Computed values

compound	space group	system	functional	result
Pd5HgSe	P4/mmm, tetragonal	(101) slab, top layer Pd, then Pd and Pd and, on the other side, top layer Pd, then Pd and HgSe	r2SCAN meta-GGA	mean surface excess energy per unit area 1.14 J/m^2; average tensile surface stress (τ11 + τ22)/2 0.4 N/m
CaNiSi2O6	C2/c	(110) surface, ending in O (out of SiO2) over SiO (out of SiO2) and O, from the bulk band edges	r2SCAN+U	ionization potential (IP) 7.97 eV
V2P	Pnma, orthorhombic	(001) slab, top layer V, then P	r2SCAN meta-GGA	vertical relaxation of surface vanadium (negative towards the centre of the slab) -0.38 angstrom
Cd2SeS	P-4m2	Cd vacancy	r2SCAN+rVV10 with HSE06 band edges	number of unpaired electrons in the +2 charge state 0.00; number of unpaired electrons in the 0 charge state 0.00; number of unpaired electrons in the -1 charge state 1; number of unpaired electrons in the -2 charge state 0.00
ZrNb3Sn2C2	P3m1	(10-10) surface, ending in Sn (out of ZrNbSn) over 2 Nb (out of Nb2Sn) and 2 C and, on the other side, ending in Sn (out of Nb2Sn) over ZrNb (out of ZrNbSn) and 2 C	r2SCAN meta-GGA	mean surface excess energy per unit area 1.63 J/m^2; average tensile surface stress (τ11 + τ22)/2 2.3 N/m
SiO2	Fd-3m, cubic	(111) slab, top layer a half-occupied layer of O, then Si	r2SCAN meta-GGA	vertical relaxation of surface oxygen (negative towards the centre of the slab) -0.37 angstrom
La2(SeO3)3	Pnma, orthorhombic	Cl_O, crystallographic site 4c, frac. coords. [0.16, 0.25, 0.07]	r2SCAN with HSE06 band edges	zero-phonon energy for hole capture at a centre of charge -1 2.61 eV; Franck–Condon shift for hole capture at charge -1 1.08 eV; average phonon energy ⟨ħω⟩ for hole trapping at a defect of charge -1 54 meV; lower limit on the Huang–Rhys factor for hole capture by a center of charge -1 19.9; classical activation energy for non-radiative capture of a hole by the defect with charge -1 0.54 eV; Eem (radiative h⁺ capture, initial charge -1) 1.53 eV
BaAu2P4	Fddd, orthorhombic	(012) slab, top layer Au, then P	r2SCAN meta-GGA	mean of the two principal surface stresses (tension positive) 0.6 N/m